Simulation summary

Q: What does r2SCAN+D3(BJ)-ATM+SOC give for LiAl2S3I (Cm, #8)?
A: The calculated E_g^dir is 2.605 eV.

In the lab, MgO (rock salt, Fm-3m) shows a band gap of 7.7 eV.
Task: estimate the PBEsol result for MgO (R3m, #160).
Answer: calculated E_g^dir 3.452 eV